Crystal & Space group & Case & Method & Remark & Result \\
\hline
bare Ir(111) surface & - & band of the antisymmetric C-H stretch of CH2 bonded to C and Ir (one mode per cell) at the reacting site before the step ZnEt* → Zn* + Et* (earlier: ZnEt2 dissociates at its bond to Et), cell area 1.0 nm² & rev-vdW-DF2 & - & mean length of the stretching bonds 1.103 Å \\
bare m-WO$_{3}$(001) surface & - & ordered monolayer of the carboxylic acid C8H8O2 (R-COOH → RCOO* + H*, R = benzyl, H* on a surface anion), 1.84 molecules per square nanometre, with 1 in the computational cell & r²SCAN+rVV10 on rev-vdW-DF2 geometries & not checked against measurements; protons moved, so the layer isn't quite the equation's product & reaction energy per molecule (from the uncoated surface and the gas, negative if favourable) -1.72 eV \\
wurtzite BeO & P6$_{3}$mc & vacancy–F complex ($\mathrm{Va_{O}}$–$\mathrm{F_{O}}$), most stable configuration of each charge state & HSE & not checked against measurements & lowest principal value of the elastic dipole (positive if it expands the crystal) (charge +1, Fermi level at the valence band top) -2.9 eV; middle principal value of the elastic dipole (positive if it expands the crystal) (charge +1, Fermi level at the valence band top) -1.7 eV; highest principal value of the elastic dipole (positive if it expands the crystal) (charge +1, Fermi level at the valence band top) 5.4 eV \\
antipolar orthorhombic (Pbca) HfO2 with Ba on 6.25% of the cation sites and compensating vacancies on 3.12% of the O sites & - & clamped to the polar phase's (111) plane at -2% biaxial strain, in its own lowest orientation, one quasi-random Hf30Ba2O62 cell & r²SCAN+rVV10 & - & volume per cation site 32.99 Å³; mean in-plane stress (positive if tensile) -6.1 GPa \\
the aqueous cleavage of the Si-Si bond of SiF3-SiH2SiH3 (a cluster model of silicon) by HF2⁻ & - & 3 further explicit waters, etchant at 1 mol/L, associative path & B3LYP-D4/C-PCM & this method missed its lab check & Gibbs energy rise at 25 °C (between the two points that set ωB97M-V's barrier) 73.2 kJ/mol \\
perovskite-type BaZrO$_{3}$ with 1 Zr atom and 2 O atoms removed from a cell of 8 formula units & - & min-energy config. found, stress = 0, SG Pm, axes a$_{pc}$ ≤ b$_{pc}$ ≤ c$_{pc}$ & PBEsol on r²SCAN+rVV10 geometries & not checked against measurements & mean Born effective charge of Ba along a 2.77 e; mean Born effective charge of Ba along b 2.77 e; mean Born effective charge of Ba along c 2.60 e; mean Born effective charge of Zr along a 5.38 e; mean Born effective charge of Zr along b 5.40 e; mean Born effective charge of Zr along c 5.61 e \\
hydroxylated hexagonal La$_{2}$O$_{3}$(0001) (10.0 OH nm⁻²) & - & reaction O-Ta(NtBu)(NEt2)2* + H2O → O-Ta(NtBu)(NEt2)(OH)* + HNEt2 (co-reactant's ligand exchange; following O-H* + Ta(NtBu)(NEt2)3 → O-Ta(NtBu)(NEt2)2* + HNEt2; the grafted Ta is bonded to one O and one OH of the surface), 1.20 nm² surface cell & ωB97M-V//r²SCAN+rVV10 & r2SCAN+rVV10 missed its lab check on barriers; the barrier may be largely the molecule's release from another site & activation barrier (from the adsorbed state) 0.29 eV; transition-state energy (relative to the separated reactants) -0.46 eV; reverse barrier (from the adsorbed products) 0.47 eV; overall barrier (largest rise from any state to a later one, desorption included) 0.57 eV \\
monoclinic HfO$_{2}$($\bar{1}$11) after fluorination to a coverage of 18.3 F/nm² & - & recoil ejection of HfF from the surface, 13.84 eV recoil of HfF as a whole along the outward surface normal, 3 Hf-O and 4 Hf-F bonds to the surface, Hf 1.78 Å below the highest atom, 1.31 nm² cell, 0 K, single trajectory, departing fragment = kicked atoms plus any ligands still attached, minus any atoms that broke away & r²SCAN molecular dynamics & - & kinetic energy of the departing fragment along the normal (at 139.85 fs) 3.14 eV; kinetic energy of the departing fragment along the normal (at 166.85 fs) 3.04 eV; kinetic energy of the departing fragment along the normal (at 196.85 fs) 3.00 eV; kinetic energy of the departing fragment along the normal (at 229.85 fs) 2.47 eV \\
α-PdCl2(110) & - & reaction Pd* + Cl* + HI(g) → PdI* + HCl(g) at a top Pd atom (originally bonded to 4 Cl), 1.55 nm² cell & HSE06-D3(BJ)//r²SCAN+rVV10 & not checked against measurements & reaction energy of the ligand's uptake -0.74 eV \\
hexagonal VSi$_{2}$ & P6$_{2}$22 & unsupported 2.32-nm-thick nanosheet with (0001) faces, made, 11 atomic layers thick, [11$\bar{2}$0] transport at 300 K, states projected onto atom-centered spheres & r²SCAN & magnetic here, unlike the bulk, perhaps spuriously & share of the ballistic conductance (layer 7 from the top, V/Si) 9.6 %; share of the ballistic conductance (layer 8 from the top, V/Si) 11.0 %; share of the ballistic conductance (layer 9 from the top, V/Si) 10.2 %; share of the ballistic conductance (layer 10 from the top, V/Si) 6.9 %; share of the ballistic conductance (layer 11 from the top, V/Si) 7.2 % \\
bare Ag(111) surface & - & reaction ZnEt2 → ZnEt* + Et* (dissociative adsorption), 1.15 nm² surface cell & r²SCAN+rVV10 & - & Bader charge of the reacting Ag atom at the transition state 0.06 e; Bader charge of the reacting Zn atom at the transition state 0.57 e; Bader charge of the reacting C atom at the transition state -0.18 e \\
CdTe & - & H–H complex ($\mathrm{H_{i}}$–$\mathrm{H_{i}}$), charge 0, D2d symmetry, local vibrational mode: the highest of 5, mainly a stretch of H-H & r²SCAN & - & share of the mode's kinetic energy (on one of the defect's two H) 0.50; share of the mode's kinetic energy (on the other of the defect's two H) 0.50; angle of the motion from a ⟨100⟩ direction (for the other of the defect's two H) 2 degrees \\
(Ca, Sn) co-doped layered hexagonal GaN with 8.33% Ca and 8.33% Sn on the cation sites, layers held flat & - & stress-free, Ga$_{40}$Ca$_{4}$Sn$_{4}$N$_{48}$ SQS supercell, one configuration & r²SCAN+rVV10 & not checked against measurements & lattice constant a 3.397 Å; lattice constant c 4.682 Å \\
the gas-phase dissociative ionization e⁻ + BMe3(OMe2) → BMe2(OMe2) + CH3⁺ + 2 e⁻ & - & - & B2GP-PLYP-D3(BJ)//ωB97X-D3(BJ) & not checked against measurements & thermochemical threshold energy at 0 K 13.91 eV \\
alpha-Al$_{2}$O$_{3}$ & - & Cu–Mg complex ($\mathrm{Cu_{i}}$–$\mathrm{Mg_{Al}}$), charge +1, spin 1/2, about C1 symmetry, nucleus: O with 3 Al at 1.86 to 2.04 Å, 1 Cu at 1.95 Å and 1 Mg at 2.08 Å, 1.95 Å from the atom with the most spin & HSE & - & principal ¹⁷O hyperfine value (smallest in size) -18.1 MHz; principal ¹⁷O hyperfine value (middle in size) -18.2 MHz; principal ¹⁷O hyperfine value (largest in size) -59.3 MHz; core-polarization part of the isotropic ¹⁷O hyperfine coupling 10.4 MHz \\
cleavage of SiH$_{3}$N(CH$_{3}$)$_{2}$* into SiH$_{2}$N(CH$_{3}$)$_{2}$* and H* on the (111) face of Ni/Si-terminated NiSi predosed with 0.6 iPr-dad per square nanometre & - & 1.54 nm² cell, iPr-dad: 1,4-diisopropyl-1,4-diazabutadiene & rev-vdW-DF2 & this method missed its lab check on clean surfaces' barriers; an adsorbed state may be short-lived & activation barrier from the adsorbed reactant 0.05 eV \\
interstitial O near the interface of amorphous HfO2 on amorphous In2O3 & - & 0.0 Å into the amorphous HfO2 from interface 1, bonded to 1 Hf + 2 O at charge +2, bonded to 2 Hf + 1 In at charge -2 & HSE & one site in one model; a metastable level; not converged with the cell's size; this method missed its lab check & transition level above valence band of amorphous In2O3 (-1/-2) 1.38 eV; transition level below conduction band of amorphous In2O3 (-1/-2) 0.65 eV; transition level above valence band of amorphous HfO2 (-1/-2) 1.68 eV; transition level below conduction band of amorphous HfO2 (-1/-2) 3.88 eV \\
4H-SiC & - & defect pair of a vanadium substitutional on Si and a P substitutional on Si, 4H polytype, charge 0, spin 1, on the quasi-cubic site of Si and the quasi-cubic site of Si, about C1 symmetry, nucleus: P with 4 C at 1.76 to 1.83 Å, part of the defect, 3.11 Å from the atom with the most spin & HSE & - & net spin on the atom (in its Voronoi cell) 0.010 electrons; net s spin on the atom (in its PAW sphere) 0.004 electrons; net p spin on the atom (in its PAW sphere) 0.007 electrons; net d spin on the atom (in its PAW sphere) -0.001 electrons \\
β-Si$_{3}$N$_{4}$(0001) with a mixed termination of 6.0 NH$_{2}$ nm⁻² and 6.0 NH nm⁻² & - & etch step (*N)2(*NH)SiCl + HCl(g) → (*N)(*NH)SiCl2 + *NH (HCl breaking the Si-N back bond (to *N)), 1.50 nm² surface cell & r²SCAN+rVV10 & this method missed its lab check on barriers; a higher saddle may lie on the way; the saddle covers only part of the step & transition-state energy (relative to the separated reactants) 1.98 eV; reverse barrier (from an intermediate) 0.14 eV \\
tetragonal (P42/nmc) HfO$_{2}$ co-doped with 12.5 at.% Sc and 6.25 at.% Mo (cation basis) & - & stress-free, Hf$_{26}$Sc$_{4}$Mo$_{2}$O$_{64}$ SQS supercell, one configuration & r²SCAN+rVV10 & this method missed its lab check; the tetragonal cell is distorted, and is tetragonal only on average & mean static permittivity (at fixed strain) 31.7; lowest principal static permittivity (at fixed strain) 21.8; middle principal static permittivity (at fixed strain) 32.9; highest principal static permittivity (at fixed strain) 40.5 \\
orthorhombic MoN & Pnma & Ir substitutional on N, rich limits from the elemental reference phases or the onset of spontaneous vacancy formation, neglecting secondary compound phases & RPBE on r²SCAN geometries & not checked against measurements; the perfect host can distort, which makes this less sure & solution energy (Mo-rich, Ir from bulk Ir) 5.23 eV; solution energy (N-rich, Ir from bulk Ir) 5.67 eV \\
splitting of the Si–H bond of the silicon-mimicking cluster Si(SiH$_{3}$)F$_{2}$-H by a water molecule with H$_{3}$PO$_{4}$ assisting in aqueous media & - & 3 extra explicit H2O, [etchant] = 1 M, associative pathway & ωB97M-V/SMD//B3LYP-D4 & this method missed its lab check & gas-phase electronic part of the Gibbs energy barrier at 25 °C -3.0 kJ/mol; continuum solvation part of the Gibbs energy barrier at 25 °C 33.8 kJ/mol; zero-point part of the Gibbs energy barrier at 25 °C -9.6 kJ/mol; thermal enthalpy part of the Gibbs energy barrier at 25 °C -1.2 kJ/mol; entropic (-TΔS) part of the Gibbs energy barrier at 25 °C 51.9 kJ/mol \\
monoclinic ZrO$_{2}$ & P2$_{1}$/c & Bi substitutional on Zr, net spin moment: 1 μB for charge 0, 0 μB for charge -1 & HSE & one charge is never the lowest (negative U); the host also self-traps holes; such barriers missed their lab check, and real ones can be far lower & classical capture barrier from the configuration-coordinate curves (hole capture at charge -1) 0.36 eV; Marcus capture barrier (hole capture at charge -1) 0.26 eV \\
bare Al(111) & - & ordered monolayer of the thiol C7H8S (R-SH → RS* + ½ H2, R = benzyl), 3.63 molecules per nm², 1 per cell & r²SCAN+rVV10 on rev-vdW-DF2 geometries & not checked against measurements; a thicker slab binds a little more weakly & reaction energy per molecule (from the uncoated surface and the gas, negative if favourable) -1.55 eV \\